amorphous Ga-Zn oxide (Ga:Zn = 2:1), Ga atom (bonded to 4 O; to 5 O without the defect; 2.85 Å from the defect) at an O vacancy holding one H (charge -1; as H on metal; the missing O was bonded to 3 Ga; nearest metals Ga at 1.2 Å, Ga at 1.8 Å, Ga at 2.8 Å, Ga at 2.9 Å and Zn at 3.5 Å) / r²SCAN (remark: such values missed their lab check; a learned potential made the glass; metals trap two of the electrons) / NQCC C_Q for Ga-71 18.5 MHz / quadrupolar asymmetry 0.64
amorphous ternary oxide containing indium and gallium in a mole ratio of 1 to 1, Ga atom (neighbours O at 1.82, 1.87, 1.93 and 2.33 Å; H at 1.55 Å; nearest metal Ga at 3.01 Å; 1.55 Å from the defect) at interstitial H (charge -1; as H on metal; nearest metals Ga at 1.5 Å, Ga at 1.7 Å, Ga at 2.9 Å, In at 3.0 Å and In at 3.3 Å) / r²SCAN (remark: such values missed their lab check; a learned potential made the glass; usually not the lowest form at this charge; the sign means little, as η is near 1) / NQCC C_Q for Ga-71 -19.0 MHz / quadrupolar asymmetry 0.91
amorphous In-Ga oxide (In:Ga = 1:2), Ga atom (bonded to 4 O at 1.81 to 1.87 Å), defect-free, quenched sample 4 / r²SCAN (remark: such values missed their lab check; a learned potential made the glass) / NQCC C_Q for Ga-71 18.6 MHz / quadrupolar asymmetry 0.29
amorphous InGaZnO_x (In/Ga/Zn molar ratio 2/1/3), Ga atom (bonded to 4 O; 3.24 Å from the defect) at interstitial H (charge +1; as a hydroxyl; nearest metals In at 2.7 Å, In at 2.8 Å, Zn at 2.8 Å, Zn at 2.8 Å and Ga at 3.1 Å) / HSE06 on r2SCAN geometries (remark: such values missed their lab check; a learned potential made the glass; includes a lasting rearrangement of the glass) / NQCC C_Q for Ga-71 -16.9 MHz